Computed values

Zn2Ba2O2SeTe (P3m1, no. 156), substitutional iodine on the selenium site, 1 of 4 replaced by DFT-r2SCAN (remark: doubtful: the moment doesn't fit the electron count, so bands are partly filled on this k-mesh) => net spin magnetic moment per cell 0.778 Bohr magnetons, maximum site-projected spin moment 0.052 Bohr magnetons
MgLaPd (P-62m) by TM => density of electronic states g(E) within roughly 0.4 eV on either side of the Fermi level 0.761 states/eV per atom
Mo3Ti5 (P4/mmm, no. 123) by EAM (force field) (remark: without LO-TO splitting) => highest-frequency Γ mode without LO–TO splitting 271 cm-1
chromium diselenide (P-3m1, no. 164) by mTASK => density of electronic states g(E) within roughly 0.4 eV on either side of the Fermi level 0.446 states/eV per atom, spin polarization near the Fermi level 43.48 %, maximum site-projected spin moment 3.239 Bohr magnetons
V3Ti (Cmcm, no. 63) by PET-OMAD-S (machine-learned potential) => average volume per atom 13.8 Å³ per atom
Pd5Mo (Cmmm, no. 65), neutral molybdenum vacancy, supercell of 36 atoms by DFT-r2SCAN => mean outward relaxation of the nearest neighbours around the defect 0.011 Å, largest displacement of a host atom 0.068 Å
AlZn2AgS4 (I-42m, no. 121) by DFT-r2SCAN => calculated band-gap energy 2.43 eV
Cr3N2, film with its surfaces parallel to the (0001) planes, thickness ≈ 7 Å by TM => density of electronic states g(E) within roughly 0.2 eV on either side of the Fermi level 0.946 states/eV per atom
MgK2GeS4(100) slab (C2, no. 5), d_slab = 7.1 Å by GW (G0W0 from PBE) => calculated minimum vertical band gap 5.191 eV
AuPt2(0001) slab (P-3m1, no. 164), d_slab = 7.0 Å by PET-OMat-S (machine-learned potential) => surface energy per unit area 1.37 J m⁻²
CaN6 (Fddd, no. 70), substitutional selenium on the nitrogen site (2-fold site), 1 of 36 replaced by DFT-HSE06 => calculated widest gap in the density of states around E_F 1.974 eV, calculated electronic gap between occupied and empty levels 1.974 eV, net spin magnetic moment per cell 1 Bohr magnetons, maximum site-projected spin moment 0.325 Bohr magnetons
Ir2LaGeSi(100) slab (I4mm, no. 107), d_slab = 12.4 Å by PET-OMAD-S (machine-learned potential) => surface energy per unit area 1.71 J m⁻²
La2OSe2(100) slab (Cmc2_1, no. 36), d_slab = 6.2 Å by r²SCAN+rVV10 => conduction band minimum below the vacuum level 2.48 eV
RuCoGa2 (Fm-3m), (110) surface, 6.2 Å film by DFT-HSE06 => density of electronic states g(E) within roughly 0.2 eV on either side of the Fermi level 0.291 states/eV per atom, spin polarization near the Fermi level 5.53 %, maximum site-projected spin moment 1.800 Bohr magnetons
Pb7S3Se4 (C2/m, no. 12), neutral sulfur vacancy (site 2 of 2), supercell of 28 atoms by B3LYP => calculated widest gap in the density of states around E_F 0.901 eV, calculated electronic gap between occupied and empty levels 0.901 eV
SnHfS2Te2 (P-3m1, no. 164), neutral tellurium vacancy, supercell of 24 atoms by vdW-DF2 => density of electronic states g(E) within roughly 0.4 eV on either side of the Fermi level 0.448 states/eV per atom
ordered ScRu2Ga0.5Al0.25In0.25 (I4/mmm, no. 139) by PET-MAD-S 1.6 (machine-learned potential) => average volume per atom 15.2 Å³ per atom
ordered In0.6Ga0.4As0.8Sb0.2(010) slab (Cm, no. 8), d_slab = 8.5 Å by HISS => valence band maximum below the vacuum level 5.51 eV
RuCs2O2Cl4(100) slab (I4/mmm, no. 139), d_slab = 14.5 Å by DFT-HSE06 => surface energy per unit area 0.08 J m⁻²
SnLiBr3 (R3c, no. 161) by DFT-HSE06 => lattice parameter a 7.377 Å, cell length c 19.66 Å
Ga3Al2N2SbP2 (Cm) by DFT-HSE06 => calculated band-gap energy 0.00 eV
Cr2InCl6 (P-31m), (11-20) surface, 12.4 Å film by PET-OMat-S (machine-learned potential) => surface energy per unit area 0.09 J m⁻²
Zr6RuBi2 (P31m) by r²SCAN+SOC => density of electronic states g(E) within roughly 0.4 eV on either side of the Fermi level 0.861 states/eV per atom
purple gold (AuAl2), substitutional vanadium on the gold site, 1 of 8 replaced by DFT-PBEsol => density of electronic states g(E) within roughly 0.4 eV on either side of the Fermi level 0.398 states/eV per atom